DFT results

Ti2Fe3Ge2 (R3m) / r2SCAN+rVV10 / density of states N(E) averaged over approximately EF ± 0.4 eV: 0.565 states/eV per atom / spin polarization around the Fermi energy: -45.22 % / largest atomic spin magnetic moment: 1.582 μB
Ni3La2P4 (P-4m2, No. 115), Co_Ni center (site 3 of 3), 1-in-12 replacement / HSE06 / density of states N(E) averaged over approximately EF ± 0.4 eV: 0.303 states/eV per atom
In5IrZr (P4/mmm, No. 123), neutral V_Ir center, 28-atom supercell / r2SCAN-L / density of states N(E) averaged over approximately EF ± 0.4 eV: 0.448 states/eV per atom
TaCo2Cu (P4/mmm), neutral Co vacancy, 32-atom cell / HISS / density of states N(E) averaged over approximately EF ± 0.4 eV: 0.262 states/eV per atom